Computed values

When a Zn atom (bonded to 4 O; 3.52 Å from the defect) at an O vacancy holding one H (charge -1; as H on metal; the missing O was bonded to 2 Ga and 2 Zn; nearest metals Zn at 2.0 Å, Ga at 2.0 Å, Zn at 2.0 Å, Ga at 2.4 Å and Zn at 3.3 Å) in amorphous InGaZnO$_4$ is calculated with LAK on r²SCAN geometries (remark: such values missed their lab check; a learned potential made the glass; metals trap two of the electrons, and in HSE06 such forms are almost never as stable as charge +1), the ⁶⁷Zn NMR quadrupolar coupling parameter C_Q is -11.9 MHz.